DFT results

transition-state theory on ωB97M(2)//PBE0-D3(BJ) predicts that the gas-phase reaction Ti(NMe2)(OMe)3 → TiH(OMe)3 + MeN=CH2 (remark: not checked against measurements) has a log10 of the HPL rate constant k∞ in s⁻¹ at 200 °C of -8.6, a log10 of the HPL rate constant k∞ in s⁻¹ at 300 °C of -4.8 and a log10 of the HPL rate constant k∞ in s⁻¹ at 400 °C of -2.2.
transition-state theory on r²SCAN-D4//PBE0-D3(BJ) gives the gas-phase reaction Zr(nPr)(OMe)3 → ZrH(OMe)3 + propene (remark: not checked against measurements) a log10 of the HPL rate constant k∞ in s⁻¹ at 200 °C of -0.4, a log10 of the HPL rate constant k∞ in s⁻¹ at 300 °C of 2.0 and a log10 of the HPL rate constant k∞ in s⁻¹ at 400 °C of 3.7.
transition-state theory on PBE0-D3(BJ) predicts that the gas-phase reaction ZnMe(nBu) → ZnHMe + C4H8 (C4H8: 1-butene) (remark: not checked against measurements) has a log10 of the HPL rate constant k∞ in s⁻¹ at 200 °C of -7.3, a log10 of the HPL rate constant k∞ in s⁻¹ at 300 °C of -3.8 and a log10 of the HPL rate constant k∞ in s⁻¹ at 400 °C of -1.3.
transition-state theory on PBE0-D3(BJ) predicts that the gas-phase reaction GeH3(NEtMe) → GeH2 + HNEtMe (remark: not checked against measurements) has a log10 of the HPL rate constant k∞ in s⁻¹ at 200 °C of -9.4, a log10 of the HPL rate constant k∞ in s⁻¹ at 300 °C of -5.4 and a log10 of the HPL rate constant k∞ in s⁻¹ at 400 °C of -2.6.
transition-state theory on CCSD(T)//PBE0-D3(BJ) gives the gas-phase reaction WHBr3 → WBr2 + HBr (remark: not checked against measurements; the program warned about an electronic state; the products need a change of spin) a log10 of the HPL rate constant k∞ in s⁻¹ at 200 °C of -19.9, a log10 of the HPL rate constant k∞ in s⁻¹ at 300 °C of -13.9 and a log10 of the HPL rate constant k∞ in s⁻¹ at 400 °C of -9.7.
transition-state theory on ωB97M(2)//PBE0-D3(BJ) predicts that the gas-phase reaction Sc(NiPr2)3 → ScH(NiPr2)2 + iPrN=CMe2 (remark: not checked against measurements; the saddle lies below the separated products) has a log10 of the HPL rate constant k∞ in s⁻¹ at 200 °C of 2.2, a log10 of the HPL rate constant k∞ in s⁻¹ at 300 °C of 4.9 and a log10 of the HPL rate constant k∞ in s⁻¹ at 400 °C of 6.2.
transition-state theory on PBE0-D3(BJ) predicts that the gas-phase reaction Ga(OMe)3 → GaH(OMe)2 + HCHO (remark: not checked against measurements) has a log10 of the HPL rate constant k∞ in s⁻¹ at 200 °C of -5.5, a log10 of the HPL rate constant k∞ in s⁻¹ at 300 °C of -2.2 and a log10 of the HPL rate constant k∞ in s⁻¹ at 400 °C of 0.2.
transition-state theory on CCSD(T)//PBE0-D3(BJ) gives the gas-phase reaction Mo(NMe2)4 → MoH(NMe2)3 + MeN=CH2 (remark: not checked against measurements; the saddle lies below the separated products; a ground state's spin is unsure; the products need a change of spin) a log10 of the HPL rate constant k∞ in s⁻¹ at 200 °C of 1.1, a log10 of the HPL rate constant k∞ in s⁻¹ at 300 °C of 3.6 and a log10 of the HPL rate constant k∞ in s⁻¹ at 400 °C of 5.1.
transition-state theory on CCSD(T)//PBE0-D3(BJ) predicts that the gas-phase reaction Ga(nPr)Cl2 → GaHCl2 + propene (remark: not checked against measurements) has a log10 of the HPL rate constant k∞ in s⁻¹ at 200 °C of -7.4, a log10 of the HPL rate constant k∞ in s⁻¹ at 300 °C of -3.9 and a log10 of the HPL rate constant k∞ in s⁻¹ at 400 °C of -1.3.
transition-state theory on ωB97M-V//PBE0-D3(BJ) gives the gas-phase reaction Si(NHtBu)(OMe)3 → Si(NH2)(OMe)3 + Me2C=CH2 (remark: not checked against measurements) a log10 of the HPL rate constant k∞ in s⁻¹ at 200 °C of -19.4, a log10 of the HPL rate constant k∞ in s⁻¹ at 300 °C of -13.6 and a log10 of the HPL rate constant k∞ in s⁻¹ at 400 °C of -9.5.
transition-state theory on r²SCAN-D4//PBE0-D3(BJ) predicts that the gas-phase reaction Pb(NEtMe)2 → PbH(NEtMe) + MeN=CHMe (remark: not checked against measurements) has a log10 of the HPL rate constant k∞ in s⁻¹ at 200 °C of 1.9, a log10 of the HPL rate constant k∞ in s⁻¹ at 300 °C of 3.9 and a log10 of the HPL rate constant k∞ in s⁻¹ at 400 °C of 5.4.
transition-state theory on CCSD(T)//PBE0-D3(BJ) gives the gas-phase reaction GeH3(NEtMe) → GeH3(NHMe) + C2H4 (remark: not checked against measurements) a log10 of the HPL rate constant k∞ in s⁻¹ at 200 °C of -16.7, a log10 of the HPL rate constant k∞ in s⁻¹ at 300 °C of -11.5 and a log10 of the HPL rate constant k∞ in s⁻¹ at 400 °C of -7.8.
transition-state theory on ωB97M-V//PBE0-D3(BJ) gives the gas-phase reaction AlCl2(NHEt) → AlHCl2 + HN=CHMe (remark: not checked against measurements; the saddle lies below the separated products) a log10 of the HPL rate constant k∞ in s⁻¹ at 200 °C of -3.4, a log10 of the HPL rate constant k∞ in s⁻¹ at 300 °C of -0.6 and a log10 of the HPL rate constant k∞ in s⁻¹ at 400 °C of 1.5.
transition-state theory on r²SCAN-D4//PBE0-D3(BJ) predicts that the gas-phase reaction AsH2(OtBu) → AsH2(OH) + Me2C=CH2 (remark: not checked against measurements) has a log10 of the HPL rate constant k∞ in s⁻¹ at 200 °C of -8.5, a log10 of the HPL rate constant k∞ in s⁻¹ at 300 °C of -4.5 and a log10 of the HPL rate constant k∞ in s⁻¹ at 400 °C of -1.7.
transition-state theory on r²SCAN-D4//PBE0-D3(BJ) predicts that the gas-phase reaction Hf(NMe2)3(NiPr2) → Hf(NHiPr)(NMe2)3 + propene (remark: not checked against measurements) has a log10 of the HPL rate constant k∞ in s⁻¹ at 200 °C of -17.3, a log10 of the HPL rate constant k∞ in s⁻¹ at 300 °C of -12.0 and a log10 of the HPL rate constant k∞ in s⁻¹ at 400 °C of -8.2.
transition-state theory on PBE0-D3(BJ) gives the gas-phase reaction TiCl3(O2CH) → TiHCl3 + CO2 (remark: not checked against measurements) a log10 of the HPL rate constant k∞ in s⁻¹ at 200 °C of -3.3, a log10 of the HPL rate constant k∞ in s⁻¹ at 300 °C of -0.4 and a log10 of the HPL rate constant k∞ in s⁻¹ at 400 °C of 1.7.
transition-state theory on r²SCAN-D4//PBE0-D3(BJ) predicts that the gas-phase reaction BCl2(OEt) → BHCl2 + MeCHO (remark: not checked against measurements) has a log10 of the HPL rate constant k∞ in s⁻¹ at 200 °C of -12.0, a log10 of the HPL rate constant k∞ in s⁻¹ at 300 °C of -7.6 and a log10 of the HPL rate constant k∞ in s⁻¹ at 400 °C of -4.5.
transition-state theory on CCSD(T)//PBE0-D3(BJ) predicts that the gas-phase reaction SiH2Me2 → SiMe2 + H2 (remark: not checked against measurements) has a log10 of the HPL rate constant k∞ in s⁻¹ at 200 °C of -17.2, a log10 of the HPL rate constant k∞ in s⁻¹ at 300 °C of -11.8 and a log10 of the HPL rate constant k∞ in s⁻¹ at 400 °C of -8.0.
transition-state theory on CCSD(T)//PBE0-D3(BJ) gives the gas-phase reaction AlMe2Et → AlHMe2 + C2H4 (remark: not checked against measurements) a log10 of the HPL rate constant k∞ in s⁻¹ at 200 °C of -3.3, a log10 of the HPL rate constant k∞ in s⁻¹ at 300 °C of -0.6 and a log10 of the HPL rate constant k∞ in s⁻¹ at 400 °C of 1.3.
transition-state theory on CCSD(T)//PBE0-D3(BJ) predicts that the gas-phase reaction Ti(nBu)Cl3 → TiHCl3 + C4H8 (C4H8: 1-butene) (remark: not checked against measurements; the saddle lies below the separated products) has a log10 of the HPL rate constant k∞ in s⁻¹ at 200 °C of -1.4, a log10 of the HPL rate constant k∞ in s⁻¹ at 300 °C of 1.1 and a log10 of the HPL rate constant k∞ in s⁻¹ at 400 °C of 2.9.
transition-state theory on ωB97M-V//PBE0-D3(BJ) gives the gas-phase reaction GaMe2(NHtBu) → GaMe2(NH2) + Me2C=CH2 (remark: not checked against measurements) a log10 of the HPL rate constant k∞ in s⁻¹ at 200 °C of -18.9, a log10 of the HPL rate constant k∞ in s⁻¹ at 300 °C of -13.2 and a log10 of the HPL rate constant k∞ in s⁻¹ at 400 °C of -9.2.
transition-state theory on r²SCAN-D4//PBE0-D3(BJ) predicts that the gas-phase reaction Hf(OiPr)4 → HfH(OiPr)3 + Me2CO (remark: not checked against measurements; the saddle lies below the separated products) has a log10 of the HPL rate constant k∞ in s⁻¹ at 200 °C of -7.2, a log10 of the HPL rate constant k∞ in s⁻¹ at 300 °C of -3.7 and a log10 of the HPL rate constant k∞ in s⁻¹ at 400 °C of -1.2.
transition-state theory on ωB97M(2)//PBE0-D3(BJ) gives the gas-phase reaction Sb(OEt)3 → Sb(OH)(OEt)2 + C2H4 (remark: not checked against measurements) a log10 of the HPL rate constant k∞ in s⁻¹ at 200 °C of -14.9, a log10 of the HPL rate constant k∞ in s⁻¹ at 300 °C of -10.0 and a log10 of the HPL rate constant k∞ in s⁻¹ at 400 °C of -6.5.
transition-state theory on ωB97M(2)//PBE0-D3(BJ) gives the gas-phase reaction Ga(nBu)Cl2 → GaHCl2 + C4H8 (C4H8: 1-butene) (remark: not checked against measurements) a log10 of the HPL rate constant k∞ in s⁻¹ at 200 °C of -6.8, a log10 of the HPL rate constant k∞ in s⁻¹ at 300 °C of -3.3 and a log10 of the HPL rate constant k∞ in s⁻¹ at 400 °C of -0.8.
transition-state theory on r²SCAN-D4//PBE0-D3(BJ) predicts that the gas-phase reaction MoHCl3(PMe3)2 → MoCl2(PMe3)2 + HCl (remark: not checked against measurements; the products need a change of spin) has a log10 of the HPL rate constant k∞ in s⁻¹ at 200 °C of -7.5, a log10 of the HPL rate constant k∞ in s⁻¹ at 300 °C of -3.8 and a log10 of the HPL rate constant k∞ in s⁻¹ at 400 °C of -1.2.
transition-state theory on ωB97M-V//PBE0-D3(BJ) gives the gas-phase reaction SiH2Me2 → SiHMe + CH4 (remark: not checked against measurements) a log10 of the HPL rate constant k∞ in s⁻¹ at 200 °C of -20.5, a log10 of the HPL rate constant k∞ in s⁻¹ at 300 °C of -14.4 and a log10 of the HPL rate constant k∞ in s⁻¹ at 400 °C of -10.2.
transition-state theory on CCSD(T)//PBE0-D3(BJ) gives the gas-phase reaction BH2(NEtMe) → BH + HNEtMe (remark: not checked against measurements; the saddle lies below the separated products) a log10 of the HPL rate constant k∞ in s⁻¹ at 200 °C of -36.2, a log10 of the HPL rate constant k∞ in s⁻¹ at 300 °C of -26.8 and a log10 of the HPL rate constant k∞ in s⁻¹ at 400 °C of -20.6.
transition-state theory on r²SCAN-D4//PBE0-D3(BJ) gives the gas-phase reaction SiH3(NH2) → SiH2 + NH3 (remark: not checked against measurements; the saddle lies below the separated products) a log10 of the HPL rate constant k∞ in s⁻¹ at 200 °C of -18.3, a log10 of the HPL rate constant k∞ in s⁻¹ at 300 °C of -12.8 and a log10 of the HPL rate constant k∞ in s⁻¹ at 400 °C of -8.9.
transition-state theory on PBE0-D3(BJ) gives the gas-phase reaction GeMe3(NEtMe) → GeMe3(NHMe) + C2H4 (remark: not checked against measurements) a log10 of the HPL rate constant k∞ in s⁻¹ at 200 °C of -14.9, a log10 of the HPL rate constant k∞ in s⁻¹ at 300 °C of -9.9 and a log10 of the HPL rate constant k∞ in s⁻¹ at 400 °C of -6.5.
transition-state theory on ωB97M-V//PBE0-D3(BJ) gives the gas-phase reaction InMe2(iPr) → InHMe2 + propene (remark: not checked against measurements) a log10 of the HPL rate constant k∞ in s⁻¹ at 200 °C of -4.8, a log10 of the HPL rate constant k∞ in s⁻¹ at 300 °C of -1.7 and a log10 of the HPL rate constant k∞ in s⁻¹ at 400 °C of 0.4.
transition-state theory on PBE0-D3(BJ) gives the gas-phase reaction Ti(NHtBu)4 → Ti(NH2)(NHtBu)3 + Me2C=CH2 (remark: not checked against measurements) a log10 of the HPL rate constant k∞ in s⁻¹ at 200 °C of -15.5, a log10 of the HPL rate constant k∞ in s⁻¹ at 300 °C of -10.5 and a log10 of the HPL rate constant k∞ in s⁻¹ at 400 °C of -7.0.
transition-state theory on ωB97M(2)//PBE0-D3(BJ) predicts that the gas-phase reaction RuHF2 → RuF + HF (remark: not checked against measurements; the saddle lies below the separated products; spin-orbit coupling is treated only roughly) has a log10 of the HPL rate constant k∞ in s⁻¹ at 200 °C of -4.6, a log10 of the HPL rate constant k∞ in s⁻¹ at 300 °C of -1.0 and a log10 of the HPL rate constant k∞ in s⁻¹ at 400 °C of 1.5.